First-principles data

With DFT-r2SCAN, we obtain for Hf4In3W (P4/mmm) an electronic DOS in a window of about ±0.2 eV centered on the Fermi energy of 0.653 states/eV per atom.
Calculations on CmPt2 (Fd-3m) (at 12 GPa) with WC yield an electronic DOS in a window of about ±0.2 eV centered on the Fermi energy of 0.493 states/eV per atom, a spin polarization near the Fermi level of -12.50 % and a maximum site-projected spin moment of 6.608 μB.
With DFT-PBEsol, we obtain for Zr2Rh4FeNi (Cmmm) an electronic DOS in a window of about ±0.2 eV centered on the Fermi energy of 0.772 states/eV per atom, a spin polarization near the Fermi level of -5.84 % and a maximum site-projected spin moment of 2.980 μB.
Calculations on Au2Bi2In (P63/mmc) with DFT-PBEsol yield an electronic DOS in a window of about ±0.2 eV centered on the Fermi energy of 0.347 states/eV per atom.
With DFT-r2SCAN, we obtain for Al4PtRu3 (R-3m) (-0.75% biaxial strain in the (0001) plane) an electronic DOS in a window of about ±0.2 eV centered on the Fermi energy of 0.296 states/eV per atom, a total energy per atom referenced to zero strain of 2.174 meV/atom and an average of the two in-plane principal stresses (tension taken as positive) of -3.391 GPa.
With MS-B86bl, we obtain for Co5Ni2PdPt2 (P4/mmm) an electronic DOS in a window of about ±0.2 eV centered on the Fermi energy of 0.922 states/eV per atom, a spin polarization near the Fermi level of -64.03 % and a maximum site-projected spin moment of 1.998 μB.
Calculations on Al3NiPt2 (P-4m2) with DFT-HSE06 yield an electronic DOS in a window of about ±0.2 eV centered on the Fermi energy of 0.347 states/eV per atom.
With r²SCAN+SOC, we obtain for NaUO4 (R-3m) (+2.4% biaxial strain in the (0001) plane) an electronic DOS in a window of about ±0.2 eV centered on the Fermi energy of 0.262 states/eV per atom, a total energy per atom referenced to zero strain of 14.01 meV/atom and an average of the two in-plane principal stresses (tension taken as positive) of 6.708 GPa.
Calculations on AgFePt2 (P4/mmm) with DFT (LDA) yield an electronic DOS in a window of about ±0.2 eV centered on the Fermi energy of 0.686 states/eV per atom, a Fermi-surface average of vF of 4.962 10⁵ m/s, a spin polarization near the Fermi level of -25.83 %, a maximum site-projected spin moment of 2.776 μB, a magnetocrystalline anisotropy energy (positive for an easy axis) of 1.124 meV/atom and a MAE density (easy axis if positive) of 12.38 MJ/m³.
Calculations on CuNiRu (Imm2) (+0.8% uniaxial strain along [010]) with optB88-vdW yield an electronic DOS in a window of about ±0.2 eV centered on the Fermi energy of 1.590 states/eV per atom, a Fermi-surface average of vF of 1.980 10⁵ m/s, a total energy per atom referenced to zero strain of 0.360 meV/atom and an axial stress under uniaxial loading (tensile positive) of 0.759 GPa.
Calculations on Pd2Ti (I4/mmm) (at 20 GPa) with WC yield an electronic DOS in a window of about ±0.2 eV centered on the Fermi energy of 0.638 states/eV per atom and a Fermi-surface average of vF of 3.528 10⁵ m/s.
Calculations on CdCu2MgO4 (Cmmm) with EV93 yield an electronic DOS in a window of about ±0.2 eV centered on the Fermi energy of 0.406 states/eV per atom.
With DFT-r2SCAN, we obtain for CoFe6Si (P4/mmm) (+1.5% biaxial strain in the (110) plane) an electronic DOS in a window of about ±0.2 eV centered on the Fermi energy of 0.621 states/eV per atom, a spin polarization near the Fermi level of -44.18 % and a maximum site-projected spin moment of 2.574 μB.
With HSE12s, we obtain for FeIr6Cu (P4/mmm) an electronic DOS in a window of about ±0.2 eV centered on the Fermi energy of 0.626 states/eV per atom, a spin polarization near the Fermi level of -35.23 % and a maximum site-projected spin moment of 3.817 μB.
With GFN1-xTB (tight binding), we obtain for S3Zr2 (C2/m) (-0.75% uniaxial strain along [100]) an electronic DOS in a window of about ±0.2 eV centered on the Fermi energy of 2.723 states/eV per atom, a total energy per atom referenced to zero strain of 0.161 meV/atom and an axial stress under uniaxial loading (tensile positive) of -0.440 GPa.
Calculations on TiNb4 (I4/m) (at 6 GPa) with DFT-PBEsol yield an electronic DOS in a window of about ±0.2 eV centered on the Fermi energy of 1.527 states/eV per atom.